Computed values

crystal & symmetry & system & functional & remark & result \\
\hline
4H-SiC & - & point defect Ga_{Si}, 4H polytype, charge 0, spin 1/2, on the hexagonal site of Si, about C1 symmetry, nucleus: C with 3 Si at 1.85 to 1.87 Å and 1 Ga at 2.01 Å, 3.26 Å from the atom with the most spin & DD-PBE0 on HSE06 geometries & - & carbon-13 contact hyperfine coupling 7.90 MHz; ¹³C anisotropic hyperfine parameter b (A∥ = a + 2b) 11.5 MHz; site spin magnetisation (Voronoi-cell integration) 0.110 electrons \\
C & Fd3̄m, #227 & point defect F_{C}, charge -2, spin 1/2, about Cs symmetry, nucleus: C with 4 C at 1.53 to 1.55 Å, 3.7 Å from the atom with the most spin & r2SCAN on HSE06 geometries & in a test radical the isotropic part was over 25% off the all-electron value & carbon-13 contact hyperfine coupling 12.7 MHz; ¹³C anisotropic hyperfine parameter b (A∥ = a + 2b) 0.81 MHz \\
monoclinic ZrO₂ & - & nearest-neighbor C_{O}–v_{O} pair, charge -1, spin 1/2, on the O site with 4 Zr at a mean 2.21 Å and the O site with 3 Zr at a mean 2.09 Å, about C1 symmetry, nucleus: C with 4 Zr at 2.10 to 2.19 Å, part of the defect, 4.38 Å from the atom with the most spin & r2SCAN on HSE06 geometries & in a test radical the isotropic part was over 25% off the all-electron value & carbon-13 contact hyperfine coupling 2.96 MHz; ¹³C anisotropic hyperfine parameter b (A∥ = a + 2b) 3.41 MHz \\
diamond cubic Si & Fd3̄m, #227 & nearest-neighbor Ge_{Si}–Cᵢ pair, charge -1, spin 1/2, about Cs symmetry, nucleus: C with 3 Si at 1.76 to 1.80 Å, part of the defect, 1.76 Å from the atom with the most spin & HSE06 & rough, as it's sensitive to the k-mesh & carbon-13 contact hyperfine coupling 5.09 MHz; ¹³C anisotropic hyperfine parameter b (A∥ = a + 2b) 1.96 MHz \\
α-quartz SiO₂ & - & nearest-neighbor C_{Si}–v_{O} pair, charge -1, spin 1/2, about C1 symmetry, nucleus: C with 2 O at 1.35 to 1.38 Å and 1 Si at 1.87 Å, part of the defect and with the most spin & r2SCAN on HSE06 geometries & in a test radical the isotropic part was over 25% off the all-electron value & carbon-13 contact hyperfine coupling 149 MHz; ¹³C anisotropic hyperfine parameter b (A∥ = a + 2b) 77.9 MHz \\
alpha-Al₂O₃ & R3̄c, #167 & nearest-neighbor C_{O}–Hᵢ pair, charge 0, spin 1/2, about C1 symmetry, nucleus: C with 1 H at 1.09 Å and 4 Al at 1.96 to 2.08 Å, part of the defect and with the most spin & HSE06 & - & carbon-13 contact hyperfine coupling 49.5 MHz; ¹³C anisotropic hyperfine parameter b (A∥ = a + 2b) 67.4 MHz; site spin magnetisation (Voronoi-cell integration) 0.656 electrons; net s-electron spin within the atom's projector augmented-wave sphere 0.020 electrons; p-projected spin magnetization within the atom's PAW sphere 0.373 electrons \\